Computed values

We ran r2SCAN meta-GGA on a Ga atom (bonded to 4 O; 3.72 Å from the defect) at an O vacancy (charge 0; the missing O was bonded to 2 In and 1 Zn; nearest metals Zn at 1.7 Å, In at 1.8 Å, In at 2.3 Å, Ga at 3.2 Å and Ga at 3.2 Å) in a-InGaZnO4 obtained at a quenching rate of 270 K ps⁻¹ (remark: not checked against measurements; a learned potential made the glass; with the core hole its sign may differ) and found that its initial-state Ga 1s core-level shift (CLS) from the mean Ga binding energy in the defect-free film is -0.14 eV and its initial-state gallium 1s core-electron binding energy minus that of the same atom without the defect is -0.05 eV.
We ran r2SCAN meta-GGA on a Ga atom (bonded to 4 O; 3.41 Å from the defect) at an O vacancy holding two H (charge 0; as two H on metals; the missing O was bonded to 1 In, 1 Ga and 2 Zn; nearest metals In at 1.9 Å, Ga at 2.0 Å, Zn at 2.1 Å, Zn at 2.2 Å and Zn at 3.6 Å) in amorphous In-Ga-Zn-O (In:Ga:Zn = 2:1:1) (remark: not checked against measurements; a learned potential made the glass; with the core hole its sign may differ) and found that its initial-state Ga 1s core-level shift (CLS) from the mean Ga binding energy in the defect-free film is 0.23 eV and its initial-state gallium 1s core-electron binding energy minus that of the same atom without the defect is -0.01 eV.
We ran r2SCAN meta-GGA on a Ga atom (bonded to 4 O and 1 H; to 5 O without the defect; 1.80 Å from the defect) at an O vacancy holding one H (charge -1; as H on metal; the missing O was bonded to 4 Ga; nearest metals Ga at 1.7 Å, Ga at 2.0 Å, Ga at 2.2 Å, Ga at 2.2 Å and Ga at 3.3 Å) in a-InGaO (In:Ga = 1:2) (remark: not checked against measurements; a learned potential made the glass; it may ionize in a larger cell; metals trap two of the electrons, and in HSE06 such forms are almost never as stable as charge +1; without the cell's charged background, about 0.2 eV higher per unit of positive charge; with the core hole its sign may differ) and found that its initial-state Ga 1s core-level shift (CLS) from the mean Ga binding energy in the defect-free film is 0.58 eV and its initial-state gallium 1s core-electron binding energy minus that of the same atom without the defect is 0.52 eV.
When a Ga atom (bonded to 5 O; to 4 O without the defect; 3.46 Å from the defect) at an O vacancy (charge +2; the missing O was bonded to 1 In and 2 Ga; nearest metals Ga at 2.2 Å, In at 2.6 Å, Ga at 3.0 Å, Zn at 3.4 Å and In at 3.5 Å) in amorphous In-Ga-Zn-O (In:Ga:Zn = 1:3:2) is calculated with r2SCAN meta-GGA (remark: not checked against measurements; a learned potential made the glass; includes a lasting rearrangement of the glass; without the cell's charged background, about 0.2 eV higher per unit of positive charge; with the core hole its sign may differ), the initial-state Ga 1s core-level shift (CLS) from the mean Ga binding energy in the defect-free film is 0.21 eV and the initial-state gallium 1s core-electron binding energy minus that of the same atom without the defect is -0.10 eV.
We ran r2SCAN meta-GGA on a Ga atom (bonded to 4 O; 2.25 Å from the defect) at interstitial H (charge -1; as H on metal; nearest metals Ga at 1.6 Å, Ga at 2.3 Å, Zn at 2.6 Å, Zn at 3.1 Å and Zn at 3.3 Å) in amorphous In-Ga-Zn-O (In:Ga:Zn = 1:3:6) (remark: not checked against measurements; a learned potential made the glass; usually not the lowest form at this charge; without the cell's charged background, about 0.2 eV higher per unit of positive charge; with the core hole its sign may differ) and found that its initial-state Ga 1s core-level shift (CLS) from the mean Ga binding energy in the defect-free film is 0.07 eV and its initial-state gallium 1s core-electron binding energy minus that of the same atom without the defect is 0.03 eV.
We ran r2SCAN meta-GGA on a Ga atom (bonded to 4 O; 3.87 Å from the defect) at an O vacancy holding one H (charge +1; as H on metal; the missing O was bonded to 1 In and 2 Ga; nearest metals Zn at 2.0 Å, In at 2.3 Å, Ga at 2.7 Å, Ga at 3.1 Å and Ga at 3.4 Å) in amorphous In-Ga-Zn oxide (In:Ga:Zn = 1:4:1) (remark: not checked against measurements; a learned potential made the glass; includes a lasting rearrangement of the glass; without the cell's charged background, about 0.2 eV higher per unit of positive charge; with the core hole its sign may differ) and found that its initial-state Ga 1s core-level shift (CLS) from the mean Ga binding energy in the defect-free film is 0.31 eV and its initial-state gallium 1s core-electron binding energy minus that of the same atom without the defect is 0.16 eV.
We ran r2SCAN meta-GGA on a Ga atom (neighbours O at 1.82, 1.89, 1.95, 2.04 and 2.04 Å; nearest metal Ga at 3.11 Å; 2.0 Å from the defect) at an O vacancy (charge +2; the missing O was bonded to 3 Ga; nearest metals Ga at 1.7 Å, Ga at 2.0 Å, Ga at 2.0 Å, Ga at 3.0 Å and Ga at 3.5 Å) in amorphous Ga2O3 (remark: not checked against measurements; a learned potential made the glass; includes a lasting rearrangement of the glass; without the cell's charged background, about 0.2 eV higher per unit of positive charge; with the core hole its sign may differ) and found that its initial-state Ga 1s core-level shift (CLS) from the mean Ga binding energy in the defect-free film is 0.23 eV and its initial-state gallium 1s core-electron binding energy minus that of the same atom without the defect is 0.32 eV.
When a Ga atom (neighbours O at 1.80, 1.83, 1.86 and 2.10 Å; nearest metal In at 2.92 Å; 3.09 Å from the defect) at an O vacancy (charge +2; the missing O was bonded to 2 In and 1 Ga; nearest metals In at 2.5 Å, In at 2.6 Å, Ga at 2.9 Å, Ga at 3.1 Å and In at 3.5 Å) in amorphous In-Ga oxide (In:Ga = 3:1) is calculated with r2SCAN meta-GGA (remark: not checked against measurements; a learned potential made the glass; without the cell's charged background, about 0.2 eV higher per unit of positive charge; with the core hole its sign may differ), the initial-state Ga 1s core-level shift (CLS) from the mean Ga binding energy in the defect-free film is 0.35 eV and the initial-state gallium 1s core-electron binding energy minus that of the same atom without the defect is 0.29 eV.
We ran r2SCAN meta-GGA on a Ga atom (bonded to 4 O; 3.46 Å from the defect) at an O vacancy holding one H (charge +1; as H on metal; the missing O was bonded to 3 In; nearest metals In at 2.0 Å, In at 2.0 Å, In at 2.2 Å, Ga at 3.5 Å and Zn at 3.7 Å) in amorphous In-Ga-Zn-O (In:Ga:Zn = 3:1:2) (remark: not checked against measurements; a learned potential made the glass; without the cell's charged background, about 0.2 eV higher per unit of positive charge; with the core hole its sign may differ) and found that its initial-state Ga 1s core-level shift (CLS) from the mean Ga binding energy in the defect-free film is 0.07 eV and its initial-state gallium 1s core-electron binding energy minus that of the same atom without the defect is 0.11 eV.
When a Ga atom (bonded to 4 O; 3.20 Å from the defect) at an O vacancy (charge +2; the missing O was bonded to 3 Ga and 1 Zn; nearest metals Ga at 2.1 Å, Ga at 2.3 Å, Ga at 2.8 Å, Zn at 2.9 Å and Ga at 3.1 Å) in a-GaZnO (Ga:Zn = 5:1) is calculated with r2SCAN meta-GGA (remark: not checked against measurements; a learned potential made the glass; includes a lasting rearrangement of the glass; without the cell's charged background, about 0.2 eV higher per unit of positive charge; with the core hole its sign may differ), the initial-state Ga 1s core-level shift (CLS) from the mean Ga binding energy in the defect-free film is 0.10 eV and the initial-state gallium 1s core-electron binding energy minus that of the same atom without the defect is 0.35 eV.
When a Ga atom (bonded to 4 O; 3.63 Å from the defect) at interstitial H (charge +1; as a hydroxyl; nearest metals Zn at 2.4 Å, In at 2.6 Å, In at 2.7 Å, Zn at 2.8 Å and Ga at 2.9 Å) in amorphous In-Ga-Zn-O (In:Ga:Zn = 2:2:1) is calculated with r2SCAN meta-GGA (remark: not checked against measurements; a learned potential made the glass; without the cell's charged background, about 0.2 eV higher per unit of positive charge; with the core hole its sign may differ), the initial-state Ga 1s core-level shift (CLS) from the mean Ga binding energy in the defect-free film is -0.15 eV and the initial-state gallium 1s core-electron binding energy minus that of the same atom without the defect is -0.07 eV.
We ran r2SCAN meta-GGA on a Ga atom (bonded to 4 O; 3.77 Å from the defect) at an O vacancy (charge +2; the missing O was bonded to 2 Ga and 1 Zn; nearest metals Zn at 2.2 Å, Ga at 2.3 Å, Ga at 2.3 Å, Ga at 3.0 Å and Ga at 3.2 Å) in amorphous In-Ga-Zn-O (In:Ga:Zn = 1:2:1) (remark: not checked against measurements; a learned potential made the glass; without the cell's charged background, about 0.2 eV higher per unit of positive charge; with the core hole its sign may differ) and found that its initial-state Ga 1s core-level shift (CLS) from the mean Ga binding energy in the defect-free film is -0.04 eV and its initial-state gallium 1s core-electron binding energy minus that of the same atom without the defect is 0.11 eV.
When a Ga atom (bonded to 4 O; 2.62 Å from the defect) at interstitial H (charge -1; as a hydroxyl; nearest metals Zn at 2.3 Å, Zn at 2.4 Å, Ga at 2.6 Å, Ga at 2.6 Å and Ga at 2.9 Å) in a-GaZnO (Ga:Zn = 1:2) is calculated with r2SCAN meta-GGA (remark: not checked against measurements; a learned potential made the glass; metals trap two of the electrons, and in HSE06 such forms are almost never as stable as charge +1; without the cell's charged background, about 0.2 eV higher per unit of positive charge; with the core hole its sign may differ), the initial-state Ga 1s core-level shift (CLS) from the mean Ga binding energy in the defect-free film is -0.17 eV and the initial-state gallium 1s core-electron binding energy minus that of the same atom without the defect is -0.25 eV.
When a Ga atom (bonded to 4 O; 3.17 Å from the defect) at an O vacancy (charge +2; the missing O was bonded to 2 In and 2 Zn; nearest metals Zn at 1.9 Å, In at 2.2 Å, In at 2.3 Å, Zn at 2.6 Å and Ga at 3.2 Å) in amorphous In-Ga-Zn-O (In:Ga:Zn = 5:1:6) is calculated with r2SCAN meta-GGA (remark: not checked against measurements; a learned potential made the glass; without the cell's charged background, about 0.2 eV higher per unit of positive charge; with the core hole its sign may differ), the initial-state Ga 1s core-level shift (CLS) from the mean Ga binding energy in the defect-free film is 0.10 eV and the initial-state gallium 1s core-electron binding energy minus that of the same atom without the defect is 0.06 eV.
We ran r2SCAN meta-GGA on a Ga atom (bonded to 4 O; 3.72 Å from the defect) at an O vacancy holding one H (charge +1; as H on metal; the missing O was bonded to 2 Ga and 1 Zn; nearest metals Ga at 1.7 Å, Zn at 1.8 Å, Ga at 3.0 Å, Zn at 3.5 Å and Zn at 3.5 Å) in a-GaZnO (Ga:Zn = 1:5) (remark: not checked against measurements; a learned potential made the glass; includes a lasting rearrangement of the glass; without the cell's charged background, about 0.2 eV higher per unit of positive charge; with the core hole its sign may differ) and found that its initial-state Ga 1s core-level shift (CLS) from the mean Ga binding energy in the defect-free film is 0.10 eV and its initial-state gallium 1s core-electron binding energy minus that of the same atom without the defect is -0.22 eV.
When a Ga atom (with a share of the trapped electrons; neighbours O at 1.94, 1.94 and 2.23 Å; H at 1.76 Å; nearest metal Ga at 2.50 Å; 1.74 Å from the defect) at an O vacancy holding one H (charge -1; as H on metal; the missing O was bonded to 2 Ga and 2 Zn; nearest metals Ga at 1.1 Å, Ga at 1.7 Å, Zn at 2.5 Å, Ga at 3.2 Å and Zn at 3.4 Å) in a-GaZnO (Ga:Zn = 2:1) is calculated with r2SCAN meta-GGA (remark: not checked against measurements; a learned potential made the glass; metals trap two of the electrons, and in HSE06 such forms are almost never as stable as charge +1; includes a lasting rearrangement of the glass; without the cell's charged background, about 0.2 eV higher per unit of positive charge; with the core hole its sign may differ), the initial-state Ga 1s core-level shift (CLS) from the mean Ga binding energy in the defect-free film is 0.17 eV and the initial-state gallium 1s core-electron binding energy minus that of the same atom without the defect is 0.35 eV.